Simulation summary

Within r2SCAN+U, CrMnCsF$_{6}$ (Imma) is found to have a volume per atom of 16.3 A^3/atom.
Within r2SCAN+U, CaMnCl4 (Fdd2) is found to have a crystallographic density D$_{x}$ of 2.59 g/cm³ and a decomposition energy ΔE$_{d}$ (compound minus competing phases) of 21 meV per atom.
Within r²SCAN, ZnSi2P2 (I41/amd) is found to have a calculated E$_{gap}$ of 0.06 eV.
AlCoNiO$_{4}$ (Imma) was studied in r2SCAN+U, where its crystallographic density D$_{x}$ equals 5.29 g/cm³ and its decomposition energy ΔE$_{d}$ (compound minus competing phases) equals 42 meV per atom.
Li5CuS3 (I-4m2) (ion: Li, by: vacancy) was studied in the learned potential PET-MAD (on structures that it relaxed and DFT didn't), where its Li vacancy migration barrier from a machine-learned potential equals 0.35 eV and its MLIP migration energy for three-dimensional vacancy-mediated Li diffusion equals 0.50 eV.
Within r²SCAN, Tc$_{2}$MnNiO$_{6}$ (R3) is found to have a net spin moment of 0.10 μ_B/atom.
Within PBEsol, Ni$_{7}$Co$_{2}$Ta (P4/nmm) (compare: mixture) is found to have a V$_{0}$ (PBEsol) of 11.03 A^3/atom, an energy of formation ΔE$_{f}$ (GGA-PBEsol) of -0.132 eV per atom and a maximum local magnetic moment (PBEsol) of 1.84 μB.
Within r2SCAN+rVV10, GaCs$_{3}$F$_{6}$ (C2/m) is found to have a net spin moment of 0.00 μ_B/atom.
Within r²SCAN, NaBi(CO3)2 (I222) is found to have a net spin moment of 0.00 μ_B/atom.
Within r2SCAN+rVV10, Cs2Sn(OH)6 (R-3) is found to have a crystallographic density D$_{x}$ of 4.30 g/cm³ and an atomisation energy per atom of 3.88 eV per atom.
Ti$_{5}$Mn$_{3}$O$_{12}$ (P1) was studied in r2SCAN+U (remark: the magnetic order is undecided), where its maximum local magnetic moment equals 4.14 μB, its magnetisation μ$_{0M}$ equals 0.16 T and its E(lowest non-FM order) − E(FM) equals -22.1 meV per magnetic atom.
Within G0W0 from r2SCAN (with r2SCAN's spin-orbit coupling added), bismuth sulfide bromide (Pnma) is found to have a calculated lowest direct G₀W₀ quasiparticle gap including SOC of 2.35 eV and a calculated G0W0+SOC direct–fundamental gap difference of 0.03 eV.